r2SCAN+rVV10 run on parallel bilayer of GaSe-type GaTe in AbbA BccB stacking, stacking order: bottom → top, anions: uppercase finished: vertical separation between the closest atomic planes of neighboring layers = 3.556 Å, wavenumber of the rigid-layer shear mode = 11.8 cm^-1, rigid-layer breathing mode frequency = 20.5 cm^-1
ωB97X-D3(BJ) run on exit-channel complex of the gas-phase InF₃ + SiCl₄ → InClF₂ + SiCl₃F ligand exchange, multiplicity = 1 finished: entropy with respect to the infinitely separated reactants (298 K, 1 bar) = -133.8 J/(mol K), Hirshfeld fragment charge (first reactant) = -0.08 e
r2SCAN+rVV10 run on vacuum-separated Hf₀.₅Zr₀.₅O₂ (111) slab containing 6 cation layers and constructed from the monoclinic structure (space group P21/c), Hf/Zr alternating plane by plane, clean surfaces, 1 substitutional Sr at Hf sites with 1 O vacancy in a 49 Å² lateral cell, dopants in the surface cation layer (remark: not checked against measurements; the k-mesh can miss a band edge) finished: ionization energy of the surface near the dopants = 6.64 eV, ionization energy I of the face farther from the dopants = 7.10 eV, electron affinity (EA) at the face closest to the dopants = 2.45 eV, EA (far face) = 2.91 eV, calculated E_gap (counting any surface states) = 4.19 eV
ωB97M-V//ωB97X-D3(BJ) run on gas-phase reaction Rh(Me-amd)(CO) + H₂S → RhH(Me-amd)(SH)(CO), Me-amd: N,N'-dimethylacetamidinate (remark: this method missed its lab check on activation energies) finished: singlet TS enthalpy at 298 K with respect to the isolated reactants (step 2 of 2) = -98.0 kJ mol⁻¹
RPBE run on individual ruthenium adatom on a two-monolayer pseudomorphic rhodium film on Cu(111) (remark: the same calculation in r2SCAN+rVV10 missed its lab check on metal adatoms; the adatom is metastable, as it's lower once it enters or rearranges the surface; the adatom is partly embedded, or the surface buckles under it; probably depends on the cell's size; functionals disagree on its spin; the added element's arrangement is assumed) finished: atomic adsorption energy with respect to the isolated atom (negative means binding) = -3.926 eV
PBEsol on HSE06 geometries run on polar orthorhombic hafnia (Pca2₁), Sc dopant on a Hf site, charge +1, spin 1, about C1 symmetry, nucleus: Hf with 7 O at 2.09 to 2.22 Å, 2.14 Å from the atom with the most spin (remark: a lower, rearranged state exists; the electron may be partly the host's own; the isotropic part lacks core polarization) finished: isotropic component of the ¹⁷⁷Hf hyperfine tensor = -7.73 MHz, dipolar ¹⁷⁷Hf hyperfine coupling constant T (A∥ = a_iso + 2T) = -0.28 MHz
DFT (r2SCAN) run on amorphous In-Ga-Zn-O (In:Ga:Zn = 3:1:1), O atom (of a hydroxyl; neighbours In at 2.10 Å (which has 6 O), In at 2.11 Å (5 O), In at 2.25 Å (6 O); H at 0.991 Å; 0.99 Å from the defect) at interstitial H (charge +1; as a hydroxyl; nearest metals In at 2.3 Å, In at 2.6 Å, In at 2.7 Å, In at 2.9 Å and In at 3.3 Å) (remark: such values missed their lab check; a learned potential made the glass; includes a lasting rearrangement of the glass) finished: C_Q (e²qQ/h) of ¹⁷O = -4.79 MHz, EFG tensor asymmetry = 0.34
LAK on r2SCAN geometries run on MgZnO2 (Pmc21) with In on 12.5% of the Zn sites (2.6×10²¹ cm⁻³), ordered alloy, periodic array of neutral dopants, at the undoped r2SCAN lattice, no spin-orbit coupling (remark: the same calculation in HSE06 missed its lab check; the Fermi level is uncertain) finished: Fermi level relative to the valence band maximum = 3.973 eV, energy upshift ΔE of the fundamental absorption edge = 1.145 eV
HISS run on ordered Hf₀.₅Zr₀.₅O₂ (Pc), Al dopant on a Zr site neighboring a H interstitial defect, total spin moment of 1 μB in the -1 charge state and 0 μB in the -2 charge state, with a metastable structure in the -1 charge state (remark: one charge is never the lowest (negative U); such barriers missed their lab check, and real ones can be far lower) finished: classical barrier for electron capture at charge state -1 (configuration-coordinate diagram) = 0.09 eV, Marcus electron-capture barrier, q = -1 = 0.13 eV
DFT (r2SCAN) run on a-InGaO (In:Ga = 1:1), In atom (bonded to 5 O; 3.63 Å from the defect) at an O vacancy (charge 0; the missing O was bonded to 3 In and 1 Ga; nearest metals In at 1.7 Å, Ga at 1.8 Å, In at 2.2 Å, In at 2.6 Å and Ga at 3.0 Å) (remark: such values missed their lab check, which had only other elements; a learned potential made the glass) finished: ¹¹⁵In NQCC (C_Q) = -124 MHz, EFG tensor asymmetry = 0.59
hybrid DFT (HSE06) run on V_O with NH added near the interface between amorphous SiO₂ and β-Ga₂O₃(2̄01), distance into β-Ga₂O₃ from interface 1: 1.0 Å (remark: one site in one model; the passivant doesn't stay bonded at the defect; this method missed its lab check) finished: isotropic N-14 hyperfine coupling constant of the atom with the largest spin density, charge state +1 = 27.6 MHz
r2SCAN ΔSCF run on zincblende aluminum arsenide (F4̄3m), O dopant on an As site neighboring a Si dopant on an Al site, charge 0, atom: Al with 1 O at 1.89 Å and 3 As at 2.46 to 2.52 Å, 1.9 Å from the defect (remark: such values missed their lab check, which had only other elements; one k-point can split like atoms by about 0.3 eV) finished: binding-energy shift of the Al 2p photoemission peak from its position in the defect-free material = 0.84 eV, Al 2p BE shift due to initial-state effects, relative to the perfect lattice = 0.69 eV, final-state contribution to the Al 2p core-level shift relative to the perfect crystal = 0.15 eV
ωB97M-V/C-PCM//B3LYP-D4 with no outer waters and a literature proton hydration energy run on acid dissociation [Sr(C₂O₄)(H₂O)₆] ⇌ [Sr(C₂O₄)(OH)(H₂O)₅]⁻ + H⁺ in water, ligand, in any protonation state: oxalate (remark: the same calculation in ωB97M-V/SMD missed its lab check) finished: acid dissociation exponent at 25 °C = 16.6
PBEsol on rescaled r2SCAN geometries run on platinum (Fm3̄m), P bound to a monovacancy, equilibrium vacancies, 1 bar PH₃ + 1 bar H₂, compound formation excluded (remark: not checked against measurements; run without spin, though r2SCAN would give the crystal moments; beyond the dilute limit, so only a formal value) finished: log₁₀ solubility of P (P/host atomic ratio) at 100 °C = 4.6, log₁₀ solubility of P (P/host atomic ratio) at 400 °C = 3.5, log₁₀ solubility of P (P/host atomic ratio) at 800 °C = 3.1
hybrid DFT (HSE06) run on rutile GeO2 (P42/mnm), Fe on Ge's site, in its lowest form at each charge (remark: the supercell may bias an open shell's anisotropy; not checked against measurements) finished: lowest principal elastic dipole moment at charge +1 and E_F = E_v (positive sign: defect expands the lattice) = -3.7 eV, intermediate principal component of the defect elastic dipole in charge state +1, Fermi energy at the valence-band maximum, positive for a defect that expands the host = -1.9 eV, largest eigenvalue of the defect force-dipole tensor at charge +1, with the Fermi level at the valence band edge (positive when the defect expands the lattice) = 2.7 eV
LAK + defect scattering theory run on triniobium aluminide (Pm3̄n), rearranged defect originating from N_Nb (remark: not checked against measurements; the lattice has imaginary phonons in one or more functionals; may not be converged with the cell's size; a host atom left its site as it relaxed; may depend on the cell's size) finished: residual resistivity increase per at.% of defects, dilute limit = 64.8 μΩ cm per at.%
HISS run on substitutional O on the site of a threefold N with two Ga and one Al neighbours, near the Si₃N₄/polar Al₀.₂₅Ga₀.₇₅N interface, Si₃N₄/Al₀.₂₅Ga₀.₇₅N interface 2, nitrogen-polar (0001̄) orientation of the Al₀.₂₅Ga₀.₇₅N, 1.0 Å into the Al₀.₂₅Ga₀.₇₅N (remark: one site in one model; shallow levels aren't counted) finished: q (E_VBM ≤ E_F ≤ E_CBM, Al₀.₂₅Ga₀.₇₅N) = 0.00 e
rev-vdW-DF2 run on SiFN(CH₃)₂* → N(CH₃)₂* + SiF* on the Si/Ti-terminated C54-TiSi₂(131) surface, indexed with a < b < c (remark: this method missed its lab check) finished: activation energy from the adsorbed reactant = 0.39 eV
ωB97M-V/SMD//B3LYP-D4 with 12 explicit outer waters run on aqueous species WO₃(C₆H₅O)(OH)²⁻, trigonal bipyramidal, singlet, ligand bound by 1 phenolic O; ligand, in any protonation state: phenolate finished: total IAO charge on the outer water molecules = -0.50 e
rev-vdW-DF2 with HSE06 band edges run on PZT 50/50 (R3m), Se dopant on an O site, 9b site, 1 Ti and 1 Zr neighbors at an average distance of 2.05 Å, chemical potentials set to those of the pure elements (remark: a lower state may be missing; not checked against measurements) finished: energy of defect formation with the Fermi level at the gap centre = 4.40 eV, ground-state defect charge for E_F − E_V = E_g/2 = 0.00 e
DFT (r2SCAN) run on zinc sulphide (F4̄3m), substitutional In on the Zn site at the (111) intrinsic stacking fault, charge state +1 finished: Bader charge on In at the site closest to the fault plane = 1.37 e, distance between indium and its closest atom, for In on the site nearest the fault plane = 2.463 Å, Q_Bader(In), far from the fault = 1.36 e, In nearest-neighbour distance far from the fault plane = 2.462 Å
DFT (r2SCAN) run on amorphous In-Ga oxide (In:Ga = 1:2), O atom (bonded to 1 In and 2 Ga; 2.37 Å from the defect) at interstitial H (charge +1; as a hydroxyl; nearest metals Ga at 2.5 Å, Ga at 2.7 Å, Ga at 2.7 Å, In at 2.7 Å and Ga at 3.3 Å) (remark: not checked against measurements; a learned potential made the glass; without the cell's charged background, about 0.2 eV higher per unit of positive charge; with the core hole its sign may differ) finished: initial-state oxygen 1s core-electron binding energy minus its mean value in the film without defects = 0.20 eV, initial-state O 1s core-level shift (CLS) from the same atom's binding energy in the pristine structure = 0.15 eV
rev-vdW-DF2 run on SiF₃ adsorbed on Ru/Si-terminated CsCl-type RuSi(110) precovered with 3.1 Cl per nm², A = 0.97 nm² finished: shortest Si–Ru bond length between adsorbate and surface = 2.39 Å, F–Si bond length in the adsorbate = 1.61 Å
r2SCAN-D4/SMD//B3LYP-D4 run on Si–Si bond breaking by NH₃ attack on Si(SiH₃)₂(OH)-SiH₃ in water (cluster model for Si), microsolvated by 3 additional waters, etchant at 1 mol L⁻¹, second alternative to the lowest-energy path found, associative mechanism (remark: this method missed its lab check; rough, as a constrained structure stands in for a saddle) finished: Gibbs free energy of activation ΔG‡ at 25 °C for the greatest climb from the reactants or any previously reached minimum = 112.8 kJ mol⁻¹